Simulation summary

With PBE0-D3(BJ)/SMD//B3LYP-D4 with no outer waters and a literature proton hydration energy, we obtain for the aqueous equilibrium [Zn(C4H5O6)(H2O)4]⁺ + H2O ⇌ [Zn(C4H4O6)(H2O)5] + H⁺ (ligand, in any protonation state: L-tartrate) (remark: the same calculation in ωB97M-V/SMD missed its lab check; the method's mean absolute error on like measurements is 4.1 log units) a pKa at 25 °C of 2.7.
With r2SCAN-D4/SMD//B3LYP-D4 with no outer waters and a literature proton hydration energy, we obtain for the formation of [PdCl3(OH)]²⁻(aq) and H⁺(aq) from [PdCl3(H2O)]⁻(aq) (remark: the same calculation in ωB97M-V/SMD missed its lab check; the method's mean absolute error on like measurements is 4.0 log units) a pKa at 25 °C of 10.7.
With r2SCAN-D4/SMD//B3LYP-D4 with no outer waters and a literature proton hydration energy, we obtain for the aqueous equilibrium [Cu(C4H4O6)(H2O)3] ⇌ [Cu(C4H3O6)(H2O)3]⁻ + H⁺ (ligand, in any protonation state: L-tartrate) (remark: the same calculation in ωB97M-V/SMD missed its lab check; the method's mean absolute error on like measurements is 4.0 log units) a pKa at 25 °C of 7.5.
Calculations on the reaction [Ti(OH)(H2O)5]³⁺ ⇌ [TiO(H2O)5]²⁺ + H⁺ in aqueous solution with DLPNO-CCSD(T)/CBS//B3LYP-D4 plus ωB97M-V/SMD solvation with no outer waters and a literature proton hydration energy (remark: the same calculation in ωB97M-V/SMD missed its lab check; the method's mean absolute error on like measurements is 4.4 log units) yield a pKa at 25 °C of -23.8.
With r2SCAN-D4/SMD//B3LYP-D4 with no outer waters and a literature proton hydration energy, we obtain for the aqueous equilibrium [Sn(H2O)6]⁴⁺ ⇌ [Sn(OH)(H2O)5]³⁺ + H⁺ (remark: the same calculation in ωB97M-V/SMD missed its lab check; the method's mean absolute error on like measurements is 4.0 log units) a pKa at 25 °C of -17.0.
With ωB97M-V/SMD//B3LYP-D4 with no outer waters and a literature proton hydration energy, we obtain for the aqueous equilibrium [NbO(OH)3(H2O)2] ⇌ [NbO(OH)4(H2O)]⁻ + H⁺ (remark: this method missed its lab check; the method's mean absolute error on like measurements is 4.1 log units) a pKa at 25 °C of 6.1 and a standard Gibbs energy of reaction at 25 °C of 34.9 kJ/mol.
Calculations on the reaction [Au(NH3)(H2O)3]³⁺ ⇌ [Au(NH3)(OH)(H2O)2]²⁺ + H⁺ in aqueous solution with ωB97M-V/SMD//B3LYP-D4 with 12 explicit outer waters plus a DLPNO-CCSD(T) correction found without them (remark: the same calculation in ωB97M-V/SMD missed its lab check; the method's mean absolute error on like measurements is 1.9 log units) yield a pKa at 25 °C of -4.2.
Calculations on the dissociation of aqueous [Zr(C2H3O2)(OH)3(H2O)2] into H⁺ and [Zr(C2H3O2)(OH)4(H2O)]⁻ (ligand, in any protonation state: acetate) with PBE0-D3(BJ)/SMD//B3LYP-D4 with 12 explicit outer waters (remark: the same calculation in ωB97M-V/SMD missed its lab check; the method's mean absolute error on like measurements is 2.2 log units) yield a pKa at 25 °C of 7.0.
Calculations on the dissociation of aqueous [Co(C2H6O7P2)(H2O)4] into H⁺ and [Co(C2H5O7P2)(H2O)4]⁻ (ligand, in any protonation state: 1-hydroxyethane-1,1-diphosphonate) with LC-ωPBE-D3(BJ)/SMD//B3LYP-D4 with no outer waters and a literature proton hydration energy (remark: the same calculation in ωB97M-V/SMD missed its lab check; the method's mean absolute error on like measurements is 4.1 log units) yield a pKa at 25 °C of 6.4.
Calculations on the dissociation of aqueous [Ti(C2O4)(OH)2(H2O)2] into H⁺ and [Ti(C2O4)(OH)3(H2O)]⁻ (ligand, in any protonation state: oxalate) with ωB97M-V/SMD//B3LYP-D4 with 12 explicit outer waters plus a DLPNO-CCSD(T) correction found without them (remark: the same calculation in ωB97M-V/SMD missed its lab check; the method's mean absolute error on like measurements is 1.9 log units) yield a pKa at 25 °C of 4.6.
Calculations on the deprotonation of [Al(C6H5O2)(H2O)4]²⁺ in water to give [Al(C6H4O2)(H2O)4]⁺ and H⁺ (ligand, in any protonation state: catecholate) with PBE0-D3(BJ)/SMD//B3LYP-D4 with 12 explicit outer waters (remark: the same calculation in ωB97M-V/SMD missed its lab check; the method's mean absolute error on like measurements is 2.2 log units) yield a pKa at 25 °C of -0.4.
With DLPNO-CCSD(T)/CBS//B3LYP-D4 plus ωB97M-V/SMD solvation with no outer waters and a literature proton hydration energy, we obtain for the aqueous equilibrium [Zn(C2HO4)(H2O)4]⁺ ⇌ [Zn(C2O4)(H2O)4] + H⁺ (ligand, in any protonation state: oxalate) (remark: the same calculation in ωB97M-V/SMD missed its lab check; the method's mean absolute error on like measurements is 4.4 log units) a pKa at 25 °C of 0.0.